Simulation summary

| crystal | case | method | remark | result |
|---|---|---|---|---|
| dimerized Si(100)-(2×1) with one terminal Si-H bond per dimer atom | etch step (*Si)2(*SiH)SiF + HF(g) + H2O(g) → (*Si)(*SiH)SiF2 + *SiH + H2O(g) (HF breaking the Si-Si back bond, with H2O as the proton's relay; biaxially strained by +2%), 1.23 nm² surface cell | r²SCAN+rVV10 | the saddle covers only part of the step | Si-F distance at the transition state (a bond that the reaction forms) 1.67 Å; O-H distance at the transition state (a bond that the reaction forms) 1.00 Å; Si-H distance at the transition state (a bond that the reaction forms) 2.07 Å; fluorine–hydrogen separation in the transition state for the bond that breaks 1.55 Å; oxygen–hydrogen separation in the transition state for the bond that breaks 1.06 Å; TS bond distance of the Si–Si bond cleaved in the reaction 3.06 Å |
| Si0.5Ge0.5(100)-(2×1) with one H per dimer atom | etch step (*Ge)(*Si)SiF2 + HF(g) + H2O(g) → (*Si)SiF3 + *GeH + H2O(g) (HF breaking the Si-Ge back bond, with H2O as the proton's relay; once the site has reacted with 1 HF), site with one Si initially bonded to two F (1.60, 1.60 Å), one Si (2.35 Å) and one Ge (2.38 Å), cell area 1.22 nm² | r²SCAN+rVV10 | one random arrangement of the alloy | interatomic Si-F distance in the activated complex (bond made by the reaction) 1.63 Å; interatomic O-H distance in the activated complex (bond made by the reaction) 0.98 Å; interatomic Ge-H distance in the activated complex (bond made by the reaction) 1.99 Å; fluorine-hydrogen distance in the transition-state geometry, for the bond that breaks 2.80 Å; oxygen-hydrogen distance in the transition-state geometry, for the bond that breaks 1.09 Å; silicon-germanium distance in the transition-state geometry, for the bond that breaks 2.89 Å |
| silanol-terminated alpha-cristobalite SiO2 (101) surface, 4.9 OH nm⁻², all single silanols | etch step (*O)3Si(OH) + COF2(g) → (*O)3SiF + COF(OH)(g) (COF2 replacing OH), 1.63 nm² surface cell | r²SCAN+rVV10 | - | interatomic Si-F distance in the activated complex (bond made by the reaction) 2.02 Å; interatomic O-C distance in the activated complex (bond made by the reaction) 1.52 Å; fluorine-carbon distance in the transition-state geometry, for the bond that breaks 1.61 Å; silicon-oxygen distance in the transition-state geometry, for the bond that breaks 1.76 Å; lower bound on the imaginary frequency of the transition state 240 1/cm |